formula  space group  case  expt.  method  result
In3GaSb4  P-43m  -  -  GGA-PBEsol  calculated density 5.655 g/cc; ⟨dNN⟩ 2.731 Å; a 6.420 Å; average distance from Ga to its 4 nearest neighbors 2.681 Å; average distance from In to its 4 nearest neighbors 2.814 Å
Tl2CdCl4  I4/mmm  -  -  r²SCAN  calculated density 5.182 g/cc; ⟨dNN⟩ 2.732 Å; a 5.194 Å; cell length c 15.75 Å; average Tl-site bond length (9 nearest neighbors) 3.498 Å
wurtzite BeTe  P63mc  -  BeTe (zincblende, F-43m): density = 5.09 g/cm³ (calculated density)  GGA-PBEsol  calculated density 5.135 g/cc; ⟨dNN⟩ 2.427 Å; a 3.953 Å; cell length c 6.528 Å; average Te-site bond length (4 nearest neighbors) 2.430 Å
TaW3  Pm-3m  -  -  r²SCAN  calculated density 18.07 g/cc; ⟨dNN⟩ 2.877 Å; a 4.068 Å; average W-site bond length (12 nearest neighbors) 2.877 Å
gallium antimonide (GaSb)  -  under biaxial strain of -3.6% in the (001) plane  unstrained GaSb (zincblende, F-43m): density = 5.62 g/cm³  GGA-PBEsol  calculated density 5.814 g/cc; ⟨dNN⟩ 2.612 Å; shortest Sb–neighbor distance in the first coordination shell 2.612 Å; d_max from Sb to its first coordination shell 2.612 Å; lattice strain perpendicular to the (001) planes 3.142 %
zincblende aluminum phosphide  F-43m  ε_[001] = +0.8%, uniaxial  unstrained AlP (cubic, F-43m): density = 2.4 g/cm³ (300 K)  GGA-PBEsol  calculated density 2.349 g/cc; ⟨dNN⟩ 2.370 Å; shortest Al–neighbor distance in the first coordination shell 2.370 Å; d_max from Al to its first coordination shell 2.370 Å; average transverse strain -0.269 %
Sr4H4Br3Cl  I4mm  -  -  GGA-PBEsol  calculated density 4.267 g/cc; ⟨dNN⟩ 2.694 Å; a 5.870 Å; cell length c 14.22 Å; average distance from Cl to its 9 nearest neighbors 3.162 Å; average distance from Br to its 9 nearest neighbors 3.205 Å
NaP3  R-3m  -  -  GGA-PBEsol  calculated density 1.582 g/cc; ⟨dNN⟩ 2.236 Å; a 5.016 Å; cell length c 16.75 Å; first-shell ⟨d⟩ at the P site 1.978 Å